DFT results

PBEsol run on K2PtSb2 (100) surface [Cmcm], 13.8 Å thin film finished: electron affinity χ = 2.54 eV
PBEsol run on MoCl3Br [Immm] finished: mean density of states in a window of roughly ±0.4 eV centred on EF = 0.576 states/eV per atom
r2SCAN run on Zr2Ta4C5Si [Pm], neutral N_i center, 24-site supercell, all Δμ = 0 relative to the elemental phases finished: defect formation energy = 0.24 eV
HSE06 run on La2CuGa4Al3 [P-4m2], neutral V_La center, calculated in a cell of 30 atoms (remark: doubtful: the average over energy may be far from the value at the Fermi level itself, and can even change the other way) finished: mean density of states in a window of roughly ±0.4 eV centred on EF = 0.256 states/eV per atom
PBEsol run on Nb2TiMoC4 [I-4m2], neutral Nb_Ti center, calculated in a cell of 32 atoms finished: mean density of states in a window of roughly ±0.4 eV centred on EF = 0.403 states/eV per atom
BEEF-vdW run on Ti2TaAlC2 [P-3m1] finished: mean density of states in a window of roughly ±0.4 eV centred on EF = 0.346 states/eV per atom
r2SCAN+rVV10 run on MnCr2TaO8 (100) surface [Cmmm], 9.5 Å thin film (remark: not the ground state) finished: mean density of states in a window of roughly ±0.2 eV centred on EF = 0.260 states/eV per atom, electron spin polarization in an energy window around EF = 100 %, highest spin moment of any atom = 3.453 μ_B
SOGGA run on Ca3AlO [Pm-3m], Zn_Ca center, 1 in every 24 substituted (remark: doubtful) finished: substitution energy = 1.85 eV
HSE06 run on Ag3Rh3Co6Al4 [Cm] finished: calculated bandgap = 0.00 eV
PBEsol run on Cd3ZnS2Te2 [P3m1] finished: calculated occupied-unoccupied gap = 0.061 eV
r2SCAN run on Hf2TiN2O3 [Amm2] finished: calculated bandgap = 2.37 eV
PBEsol run on BaIrRh2In4 [C2/m] finished: cell volume per atom = 22.0 Å3/atom